First-principles data

We ran r²SCAN on Na3LaS3 [I4_132] and found that its formation energy per atom is -1.69 eV per atom.

When Pb4B5P5O24 [C2] is calculated with r²SCAN, the formation energy per atom is -2.09 eV per atom.

When NaAu3Te2 [R-3m] is calculated with r²SCAN, the formation energy per atom is -0.29 eV per atom.

We ran r²SCAN+D4 on Bi2PtSe2S3 [P-3m1] and found that its formation energy per atom is -0.40 eV per atom.